[DFT (r2SCAN)] NbSi4GeC4 [Cm]: lowest q = 0 optical phonon frequency ν_opt (minus sign if imaginary) = 115.0 cm-1